Calculated properties

When a V atom (in ClOV; bonded to O and Cl, and to 2 O of the surface) of the adsorbed product of the step O-VOCl2* + H → O-VOCl* + HCl (earlier: VOCl3 binds at O-H and loses Cl as HCl) on hydroxylated α-cristobalite SiO₂(101) (single silanols, 4.9 OH/nm²) (adsorbed at a surface density of 0.61 × 10¹⁴ per cm²) is calculated with HSE06 ΔSCF on r²SCAN+rVV10 geometries (remark: its lab check passed, but had no case like this; its calibration, in a metal, may not carry over; the product may have lower forms; less sure, as electrons probably drifted into a level that the hole pulls down; about the mean of a spin-split line; less sure for a transition metal in a compound), the core-level V 2p3/2 binding energy (from the vacuum level of the adsorbate-free surface, calibrated to one measured line) is 522.20 eV.